We ran DFT-PBEsol on the (11-20) surface of TlCrVI6 [P312] (10.6 Å film) and found that its mean nearest-neighbour (NN) spacing is 2.744 Å, its film thickness (nucleus to nucleus) is 10.45 Å and its minimum distance between any two atoms is 2.635 Å.
When a (100)-oriented surface of K₂MgSnTe₄ [I4̄2m, no. 121] (17.1 Å thick film) is calculated with DFT-HSE06, the mean nearest-neighbour (NN) spacing is 2.988 Å, the film thickness (nucleus to nucleus) is 16.20 Å and the minimum distance between any two atoms is 2.751 Å.
We ran DFT-r2SCAN on the (001) surface of rock-salt SrS [Fm-3m] (9.0 Å film) and found that its mean nearest-neighbour (NN) spacing is 2.994 Å, its film thickness (nucleus to nucleus) is 6.046 Å and its minimum distance between any two atoms is 2.964 Å.
We ran DFT-r2SCAN on a (110)-oriented surface of CaMgGa₂ [Fm3̄m, no. 225] (4.9 Å thick film) and found that its mean nearest-neighbour (NN) spacing is 2.828 Å, its film thickness (nucleus to nucleus) is 3.506 Å and its minimum distance between any two atoms is 2.639 Å.
We ran DFT-r2SCAN on a (110)-oriented surface of Hf₂MoPd [Fm3̄m, no. 225] (4.6 Å thick film) and found that its mean nearest-neighbour (NN) spacing is 2.685 Å, its film thickness (nucleus to nucleus) is 2.178 Å and its minimum distance between any two atoms is 2.670 Å.
When a (010)-oriented surface of Sc₂Au₆In [C2/m, no. 12] (15.0 Å thick film) is calculated with DFT-r2SCAN, the mean nearest-neighbour (NN) spacing is 2.877 Å, the film thickness (nucleus to nucleus) is 12.80 Å and the minimum distance between any two atoms is 2.856 Å.
When a (100) film of RhAs (about 11 Å thick, with Zr for the outermost As) is calculated with DFT-PBEsol, the mean nearest-neighbour (NN) spacing is 2.457 Å, the vertical height h between the lowest and highest atoms is 10.60 Å and the nearest-neighbour separation between a substitutional atom and the host film is 2.517 Å.
When a (112̄0)-oriented surface of LiSnBr₃ [R3c, no. 161] (10.8 Å thick film) is calculated with DFT-PBEsol, the mean nearest-neighbour (NN) spacing is 2.631 Å, the film thickness (nucleus to nucleus) is 9.777 Å and the minimum distance between any two atoms is 2.514 Å.
When the (010) surface of Ag2SiTe3 [Imm2] (6.5 Å film) is calculated with DFT-r2SCAN, the mean nearest-neighbour (NN) spacing is 2.589 Å, the film thickness (nucleus to nucleus) is 4.403 Å and the minimum distance between any two atoms is 2.476 Å.
When the (001) surface of WMo2Si6 [Fmmm] (13.6 Å film) is calculated with DFT-r2SCAN, the mean nearest-neighbour (NN) spacing is 2.551 Å, the film thickness (nucleus to nucleus) is 11.32 Å and the minimum distance between any two atoms is 2.508 Å.
When a (100)-oriented surface of RbKBi₂O₄ [C2, no. 5] (16.3 Å thick film) is calculated with DFT-HSE06, the mean nearest-neighbour (NN) spacing is 2.228 Å, the film thickness (nucleus to nucleus) is 15.30 Å and the minimum distance between any two atoms is 2.046 Å.
When a (100)-oriented surface of Nb₂Se [C2/m, no. 12] (13.9 Å thick film) is calculated with DFT-r2SCAN, the mean nearest-neighbour (NN) spacing is 2.674 Å, the film thickness (nucleus to nucleus) is 11.95 Å and the minimum distance between any two atoms is 2.633 Å.
We ran DFT-HSE06 on a (100)-oriented surface of ordered PbSe₀.₅Te₀.₅ [Pmn2₁, no. 31] (11.1 Å thick film) and found that its mean nearest-neighbour (NN) spacing is 2.913 Å, its film thickness (nucleus to nucleus) is 9.153 Å and its minimum distance between any two atoms is 2.713 Å.
We ran DFT-PBEsol on a slab model of the (110) surface of Mn₂As (roughly 8 Å in thickness, outermost Mn sites occupied by Co) (remark: doubtful) and found that its mean nearest-neighbour (NN) spacing is 2.276 Å, its vertical height h between the lowest and highest atoms is 5.803 Å and its nearest-neighbour separation between a substitutional atom and the host film is 2.239 Å.
We ran DFT-HSE06 on the (010) surface of MgCd2S3 [Immm] (10.7 Å film) and found that its mean nearest-neighbour (NN) spacing is 2.623 Å, its film thickness (nucleus to nucleus) is 8.210 Å and its minimum distance between any two atoms is 2.504 Å.
When a (110)-oriented surface of SnS₂ [I4̄2d, no. 122] (10.1 Å thick film) is calculated with DFT-HSE06, the mean nearest-neighbour (NN) spacing is 2.344 Å, the film thickness (nucleus to nucleus) is 10.33 Å and the minimum distance between any two atoms is 2.199 Å.